Simulation summary

With rev-vdW-DF2, we obtain for Pb8S7Se [Fmm2] a volume per atom of 26.3 Å^3/atom.

Calculations on rhombohedral Mg$_{5}$Ag [R32, No. 155] with PET-OMAD-S (machine-learned potential) yield a volume per atom of 20.4 Å^3/atom.

Calculations on monoclinic Ga$_{2}$Te$_{3}$ [Cc, No. 9] with AM05 yield a volume per atom of 31.6 Å^3/atom.

With PET-OMAD-S (machine-learned potential), we obtain for tetragonal MoAs [I4$_{1}$md, No. 109] (+1% biaxial strain in the (001) plane) a volume per atom of 16.0 Å^3/atom.

With DFT (PBEsol), we obtain for tetragonal ordered InAs$_{0.5}$Sb$_{0.5}$ [P$\bar{4}$m2, No. 115] a volume per atom of 31.3 Å^3/atom.

With MACE-MPA-0 (machine-learned potential), we obtain for orthorhombic Zr$_{3}$HfTi$_{4}$Si$_{8}$ [Pmm2, No. 25] a volume per atom of 16.4 Å^3/atom.

With DFT (PBE), we obtain for hexagonal LaOs$_{3}$Pb$_{2}$ [P6/mmm, No. 191] a volume per atom of 21.5 Å^3/atom.

Calculations on In2Al4N5P [P3m1] with PET-MAD-S 1.6 (machine-learned potential) yield a volume per atom of 13.4 Å^3/atom.

Calculations on Pd2NiSi6 [P-3m1] with DFT-LDA yield a volume per atom of 14.7 Å^3/atom.

With GFN1-xTB (tight binding), we obtain for orthorhombic ordered PbS$_{0.2}$Se$_{0.8}$ [Immm, No. 71] (+1.2% uniaxial strain along [001]) a volume per atom of 25.5 Å^3/atom.

Calculations on cubic Sr$_{2}$TiNbO$_{6}$ [Fm$\bar{3}$m, No. 225] (+0.5% uniaxial strain along [110]) with PET-MAD-S 1.6 (machine-learned potential) yield a volume per atom of 12.6 Å^3/atom.

With DFT (PBE), we obtain for Pb2ZrTiO6 [P4/mmm] a volume per atom of 13.6 Å^3/atom.